amorphous oxide of In and Ga in the atomic ratio 1:1, O atom (bonded to 2 In and 1 Ga; 2.91 Å from the defect) at interstitial H (charge -1; as H on metal; nearest metals In at 1.8 Å, In at 2.0 Å, Ga at 3.1 Å, Ga at 3.5 Å and Ga at 3.7 Å) | r2SCAN meta-GGA (remark: such values missed their lab check; a learned potential made the glass; usually not the lowest form at this charge) | ¹⁷O quadrupole coupling C_Q (eQV_zz/h) 4.42 MHz | asymmetry parameter η of the electric field gradient tensor 0.70
a-HfO2 between two TaN(001) contacts (4.8 extra O/nm²), O atom (bonded to 1 Al at 1.78 Å and 2 Hf at 2.03 to 2.15 Å; bonded to the added Al; 1.7 Å into the amorphous HfO2 from the electrode's outer plane) at Al on Ta's site (in the electrode's outer plane) in a stack | PBEsol ΔSCF on r²SCAN geometries (remark: atoms' shifts narrowly missed their lab check; one small model of the interface; the stack has a lower, rebuilt form; the oxide's binding energies are probably too high) | Fermi-level-referenced O 1s binding energy (calibrated with one measured line) 531.13 eV
gaseous VCpF, name: (cyclopentadienyl)fluorovanadium | ωB97M-V//ωB97X-D3(BJ) (remark: a ground state's spin is unsure; the ion is at best metastable) | weight of V-centered 4s orbitals in the relaxed anion's excess-electron orbital 38 % | weight of V-centered 3d orbitals in the relaxed anion's excess-electron orbital 33 % | weight of C-centered 2p orbitals in the relaxed anion's excess-electron orbital 5 % | excess-electron orbital weight outside the occupied free-atom shells (relaxed anion) 21 % | root-mean-square radius of the excess electron's orbital at the optimized anion geometry 2.6 Å
clean β-Ga2O3(010) slab, F atom (in F4Mo; bonded to Mo; F-Mo 1.83 Å) of reacted MoF6 (split into F4Mo (on Ga and O) and 2 × F (on Ga)), surface coverage 0.73 nm⁻² | PBEsol ΔSCF on r²SCAN+rVV10 geometries (remark: not checked against measurements; the surface is metastable, as it has a lower form; other products may be lower; less sure, as electrons probably drifted into a level that the hole pulls down) | F 1s binding energy minus that of F bonded to Mo in gaseous MoF6 -2.20 eV
(101) surface of α-cristobalite SiO2 with 4.9 Q³ silanols/nm², band of the O-C stretch of CH3 bonded to O (the 3rd highest in wavenumber of 3 such; one mode per cell) at the reacting site after the step O-H* + Hf(OMe)4 → O-Hf(OMe)3* + MeOH, lateral cell size 1.6 nm² | r²SCAN+rVV10 (remark: not checked against measurements; the product may have lower forms) | IR intensity per cell with the field normal to the surface 12 km/mol
pristine Mo(110), band of the wag of H bonded to Mo and Si (2 modes per cell) at the reacting site after the step SiH2Cl2 → SiH2Cl* + Cl*, lateral cell size 1.1 nm² | DFT (PBEsol) (remark: such values missed their lab check in r2SCAN+rVV10; the product may have lower forms) | intensity-weighted centroid of the harmonic frequencies 272 1/cm
2H-AlN, silicon–zirconium defect pair (Si_Al–Zr_Al), charge 0, C1 symmetry, atom: the defect's Si, with 4 N as neighbours | r2SCAN meta-GGA | on-site IFC along the stiffest principal axis (rest of the lattice fixed) 37.9 eV/Å² | on-site IFC (intermediate axis, other atoms fixed) 30.4 eV/Å² | smallest eigenvalue of the on-site force-constant matrix with all other atoms held fixed 28.0 eV/Å²
wurtzite Al0.67Sc0.33N(0001) thin-film capacitor with its top and bottom W(110) electrodes shorted together, 10 cation planes thick, ordered alloy with zigzag chains of the rarer cation, bcc W strained to fit the film, abrupt single-domain model, at the interface that the polarization points toward | r²SCAN+rVV10 (remark: not checked against measurements) | interface distance d from the film's terminal cations to the electrode's first atomic layer 2.61 Å | vertical buckling in the electrode's terminating layer at the interface 0.37 Å | Q_Bader/A of the electrode's nearer half -3.73 e/nm² | avg. Bader charge, outermost film N -2.21 e | z(outermost N) − z(outermost cations) in the film (z pointing outward) -0.30 Å
In-Ga-Zn oxide (amorphous, 1:3:6 metal atomic ratio), random O atom, no defects introduced | LAK with a full core hole on r²SCAN geometries (remark: such values missed their lab check; a learned potential made the glass) | average O K-edge XAS onset for the 6 atoms with 1 In and 3 Zn nearest neighbors (σ_abs = 0.25 Mb, 1 eV broadening, calibrated against the measured peak of ZnO) 531.85 eV | 3-site average of the K-shell photoabsorption threshold Eth of O in 4-fold Zn coordination (0.25 Mb crossing, 1 eV smearing, calibrated to the experimental ZnO peak position) 532.12 eV | site-averaged O K-edge XANES centroid (64 sites, range 528–548 eV, broadening 1 eV, aligned to the experimental ZnO peak) 538.54 eV | O K-edge absorption centroid (528–548 eV, 1 eV broadening, calibrated to the measured ZnO peak, minimum over 64 sites) 538.06 eV | spectral centre of mass of the O K-edge absorption (528 to 548 eV, 1 eV smearing, calibrated using the measured peak of ZnO, maximum among 64 sites) 539.11 eV | O K-edge centroid scatter (1σ, 64 sites) 0.20 eV
the aqueous oxidation of the Ge-H bond of Ge(SiH3)2(OH)-H (a cluster model of SiGe) by HO2⁻, 3 further explicit waters, etchant at 1 mol/L, one-step oxidation | ωB97M-V/SMD//B3LYP-D4 (remark: this method missed its lab check; probably too high, as this functional overestimates saddles with a long O-O bond; ωB97M-V's barriers for Ge and SiGe are far above those from measured etch rates) | gas-phase electronic contribution to ΔG‡ at 25 °C -10.3 kJ/mol | continuum solvation contribution to ΔG‡ at 25 °C 70.3 kJ/mol | vibrational zero-point term in the activation Gibbs energy at T = 25 °C 0.6 kJ/mol | thermal correction to ΔH‡ at 25 °C (ZPE not included) 0.9 kJ/mol | −TΔS contribution to ΔG‡ at 25 °C 51.4 kJ/mol
the gas-phase dissociation Cu(hfac)2⁺ → Cu(hfac)⁺ + hfac, hfac: hexafluoroacetylacetonato | ωB97M-V//ωB97X-D3(BJ) (remark: not checked against measurements; a ground state's spin is unsure) | 0 K dissociation energy 2.54 eV
In-Ga-Zn oxide (amorphous, 1:1:4 metal atomic ratio), In atom (with a share of the trapped electrons; neighbours O at 2.08, 2.15, 2.24, 2.41 and 2.48 Å; nearest metal Ga at 2.58 Å; 1.77 Å from the defect) at an O vacancy with one H 4.2 Å away (charge -1; as H on metal; the missing O was bonded to 1 In and 3 Zn; the metals nearest to the vacant site are Ga at 1.5 Å, In at 1.8 Å, Zn at 2.5 Å, Zn at 2.6 Å and Zn at 3.3 Å) | LAK ΔSCF on r²SCAN geometries (remark: not checked against measurements; a learned potential made the glass; metals trap two of the electrons, and in HSE06 such forms are almost never as stable as charge +1; without the cell's charged background, about 0.2 eV higher per unit of positive charge) | ΔBE(In 3d) relative to the In mean in the defect-free film -0.58 eV
NH3-assisted hydrolysis of the Ge-H bond in GeH(SiH3)2-H, a SiGe cluster model, in water, direct mechanism with no adduct intermediate, 3 additional explicit waters, etchant concentration 1 mol/L | B3LYP-D4/C-PCM (remark: this method missed its lab check; ωB97M-V's barriers for Ge and SiGe are far above those from measured etch rates) | Gibbs free energy rise ΔG (25 °C, between the two barrier-defining points of ωB97M-V) 144.5 kJ/mol
InGaZnO4 (R3m) with [F_O] = 4.9×10²⁰ cm⁻³ (1% of all O sites), layered crystal, Ga and Zn never sharing a layer, neutral dopant supercell, 3m site bonded to 1 Ga and 3 Zn, cell not relaxed after doping (undoped r2SCAN lattice), no spin-orbit | TASK on r²SCAN geometries (remark: the same calculation in HSE06 missed its lab check; another form is close in energy, and other methods may prefer it) | calculated doping-induced band gap change between the host-like band edges -0.019 eV
H/Ge(111), reaction Ga(CH3)3(g) + H* → Ga(CH3)2* + CH4(g) (exchange with a surface group; the two bonds swap partners) at a surface Ge atom, 1.25 nm² slab cell | HSE06-D3(BJ)//r²SCAN+rVV10 (remark: not checked against measurements) | energy barrier measured from the adsorbed state 0.99 eV | transition state energy with respect to the isolated reactants 0.45 eV | reverse barrier from the adsorbed products 1.88 eV | overall energy barrier including desorption (largest rise from any state to a later one) 0.99 eV
surface reaction HCOOH_ads → CHOH_ads + O_ads on Ru(0001) with 5.9 × 10¹⁴ cm⁻² of preadsorbed CH3, simulation cell of 1.02 nm² in the surface plane | harmonic transition-state theory on RPBE//rev-vdW-DF2 | log10(k1/s⁻¹), forward step, T = 200 °C -0.6 | log10(k1/s⁻¹), forward step, T = 300 °C 1.6 | log10(k1/s⁻¹), forward step, T = 400 °C 3.2